First-principles data

Compound; Symmetry; System; Method; Result; measured
ordered AlSe0.5S0.5; #156; +4.5% equibiaxial strain in (0001), other strain components zero; r2SCAN+D3(BJ); calculated smallest direct gap 2.063 eV; -
4H-silicon; -; -; GFN1-xTB (tight binding); "polycrystalline shear modulus in the Voigt-Reuss-Hill approximation 45.74 GPa; polycrystalline Young's modulus (Hill) 116.0 GPa; elastic stiffness c11 150.7 GPa; elastic stiffness c12 55.48 GPa; elastic stiffness c13 43.24 GPa; elastic stiffness c33 166.7 GPa"; Si (Fd-3m): shear modulus = 66.2 GPa, Young's modulus = 162 GPa
MnCr2O5; #63; -; PBE+U; ΔH_f -2.10 eV atom⁻¹; -
A15 vanadium-gallium; #223; [001] axis strained uniaxially by +1.5%; PET-OMat-S (machine-learned potential); "energy relative to the unstrained structure -0.084 meV atom⁻¹; axial stress under uniaxial loading (tensile positive) -0.168 GPa"; -